DFT results

According to DFT-r2SCAN, a tetragonal ordered Ge0.75Si0.25(101) slab [No. 115] (GeSi termination above 2 Ge, from the bulk band edges) has an EA of 4.4 eV.
According to DFT-r2SCAN, a monoclinic Er3CoSi3(010) slab [No. 12] (Er3CoSi3 termination above Er3CoSi3) (remark: 4f moments left out) has a m_loc of the uppermost Co sites of 1.31 μB.
According to r²SCAN with HSE06 band edges, a substitutional C impurity at the O site (C_O) in beta-Cs2I4O11 (Wyck. 4e, frac. coords [0.06, 0.75, 0.72]) has a ZPL energy for electron capture by the +1 charge state of 2.43 eV, an E_rel (e⁻ capture at q = +1) of 1.24 eV, an average phonon energy for electron capture in charge state +1 of 46 meV, a classical barrier height E_b for radiationless electron capture at defect charge +1 of 0.29 eV, a luminescence peak if a centre of charge +1 captures an electron radiatively of 1.20 eV and a photoluminescence linewidth at 300 K for recombination of a conduction-band electron with the defect in charge state +1 of 0.67 eV.
At the DFT-HSE06 level, O on F's site in Ca5Bi3F [I4/mcm] shows a (0/-1) defect level above the top of the valence band of 0.00 eV and a (0/-1) defect level below the bottom of the conduction band of 0.42 eV.
According to r²SCAN+rVV10 with HSE06 band edges, Br on S's site in beta-GaS [P63/mmc] (in the growth that favours it most) has a formation energy (E_F = E_g/2) of 1.01 eV.
At the DFT-r2SCAN level, a tetragonal Ir3Si(110) slab [No. 140] (a half layer of Ir termination above Ir) shows a work function φ of 4.9 eV.
At the DFT-r2SCAN level, a random alloy of Ni1.5Rh0.5Si [Pnma] shows a formation enthalpy of -0.6 eV atom⁻¹.
According to r²SCAN with HSE06 band edges, a H interstitial defect (H_i) in cubic ordered Ga0.75Al0.25P [No. 215] has a (+1/-1) defect level above the top of the valence band of 1.30 eV and a (+1/-1) defect level below the bottom of the conduction band of 0.99 eV.
At the DFT-HSE06 level, the (101) surface of GaCrSnO6 [P42nm] (ending in O over GaO, from the bulk band edges) shows an EA of 6.2 eV.
At the DFT-r2SCAN level, an orthorhombic Cu3SbS4(010) slab [No. 31] (CuSbS termination above S) shows a displacement of surface sulfur atoms away from the middle of the slab of -0.19 angstrom, a displacement of surface antimony atoms away from the middle of the slab of 0.29 angstrom and a displacement of surface copper atoms away from the middle of the slab of -0.63 angstrom.
At the DFT-HSE06 level, an orthorhombic RbGd2CuSe4(011) slab [No. 63] (Cu termination above Se and Se, from the bulk band edges) shows an ionization potential of 5.5 eV.
According to r²SCAN+rVV10, the neutral S vacancy (V_S) in molybdenite (MoS2) [No. 194] (S-rich growth conditions) has a formation energy before relaxation of 3.22 eV and a change in total magnetization of 0.0 μB.
According to r²SCAN with HSE06 band edges, Cl on O's site in CsNO2 [P3121] (remark: further charges may be stable) has a (+1/0) defect level above the top of the valence band of 0.80 eV and a (+1/0) defect level below the bottom of the conduction band of 3.50 eV.
At the PBE0 level, P on Si's site next to a vacancy of Si in ZrSiO4 [I41/amd] (remark: P_Si–v_Si can rearrange into a lower defect; the host may rearrange around v_Si(-1); v_Si can rearrange into a lower defect) shows a pairing energy (positive = bound) for P_Si^{+1} + V_Si^{-1} ⇌ (P_Si–V_Si)^{0} of 0.09 eV.
At the DFT-r2SCAN level, monoclinic CaNb2O3(PO4)2 [No. 15] shows an energy above the hull (EAH) of 0.0 meV per atom, a cohesive energy of the solid of 6.17 eV atom⁻¹ and a calculated density of 3.65 g/cc.
At the r²SCAN+rVV10 with HSE06 band edges level, a Ga antisite on the Te site (Ga_Te) in orthorhombic GaTeCl [No. 58] (at the defect's most favorable μ limit) (remark: further charges may be stable; From another starting structure this defect rearranged the whole cell, so a lower form exists, its energies are upper limits, and its levels may be wrong) shows a formation energy (E_F = E_g/2) of 1.65 eV.
According to DFT-HSE06, a substitutional N impurity at the Te site (N_Te) in rhombohedral ordered Sn0.125Ge0.875Te [No. 160] (9b (0.16, 0.84, 0.59)) has a (0/-1) defect level above the top of the valence band of 0.00 eV and a (0/-1) defect level below the bottom of the conduction band of 0.56 eV.
According to r²SCAN+rVV10 with HSE06 band edges, the Cd vacancy (V_Cd) in orthorhombic CdZn4Te4S [No. 44] (remark: further charges may be stable) has a (-1/-2) defect level above the top of the valence band of 0.71 eV and a (-1/-2) defect level below the bottom of the conduction band of 1.30 eV.
At the DFT-r2SCAN level, a triclinic La4Cu6MnS10(1-13) slab [No. 2] (2 S termination above La) shows a m_loc of the uppermost Mn sites of 4.22 μB.
According to r²SCAN+rVV10 with HSE06 band edges, a S antisite on the Ga site (S_Ga) in monoclinic Ga2TeS2 [No. 9] (4a site at (0, 0.07, 0)) has a photoluminescence linewidth at 300 K for recombination of a conduction-band electron with the defect in charge state 0 of 0.38 eV.
At the r²SCAN with HSE06 band edges level, interstitial H in orthorhombic LaYO3 [Pnma] (in the growth that favours it most) (remark: further charges may be stable) shows a formation energy (E_F = E_g/2) of 1.19 eV.
At the DFT-r2SCAN level, the (10-10) surface of Sc3AgAl3Si2 [P-62m] (ending in Al over Si) shows a work function φ of 4.4 eV.
At the DFT-HSE06 level, a monoclinic CaMoO3(100) slab [No. 14] (CaO termination above O, from the bulk band edges) shows an EA of 1.3 eV.
At the r²SCAN with HSE06 band edges level, Mg vacancy in MgCN2 [R-3m] (remark: further charges may be stable) shows a ZPL energy for electron capture by the -1 charge state of 3.40 eV, an E_rel (e⁻ capture at q = -1) of 0.86 eV, an average phonon energy for electron capture in charge state -1 of 63 meV, a lower limit on the Huang–Rhys factor for electron capture by a center of charge -1 of 13.7, a classical barrier height E_b for radiationless electron capture at defect charge -1 of 1.86 eV and a luminescence peak if a centre of charge -1 captures an electron radiatively of 2.53 eV.